Calculated properties

Within LDA, Ni7Mg [Fm-3m] is found to have a calculated E_gap of 0.00 eV.
Ag2CdMgCs2S4 [C222, orthorhombic] was studied in HSE06, where its atomic volume equals 28.9 Å³ per atom.
r-BN [R3m] (at 1.5 GPa) was studied in non-SCC DFTB+LJ (tight binding), where its conduction-band effective mass equals 0.79 m0.
Within PBEsol+DMFT, Fe2TeSeS2 [Pm, monoclinic] (at 12 GPa) is found to have a largest long-lived d-shell local moment in the paramagnetic state of 0.053 μB and a largest instantaneous d-electron local moment of 1.529 μB.
Within PBEsol, In4As3PS4 [Cm, monoclinic] is found to have an a of 7.911 Å, a unit-cell parameter b of 7.610 Å, a unit-cell edge length c of 9.059 Å, a calculated density of 5.548 g/cm³, a mean NN distance of 2.522 Å and a β (conventional cell) of 112.2 deg.
Within PBEsol+D3(BJ), HgCd5S4Te2 [P3m1] is found to have an atomic volume of 26.7 Å³ per atom.
Within PBEsol, TiMg6S8 [Fm-3m, cubic] is found to have an onset energy of strong light absorption (abs. coeff. 10/μm) of 1.435 eV, a reflectance at 589 nm of 20.84 %, a n(589 nm) of 2.661, an imaginary refractive index (589 nm) of 0.208, a n(193 nm) of 2.767 and an imaginary refractive index (193 nm) of 2.170.
Be3Hg2Se3Te2 [Cm, monoclinic] (-2% uniaxial strain along [010]) was studied in SevenNet-0 (machine-learned potential), where its energy difference ΔE with respect to the unstrained lattice equals 1.574 meV/atom and its axial stress under uniaxial loading (tensile positive) equals -1.064 GPa.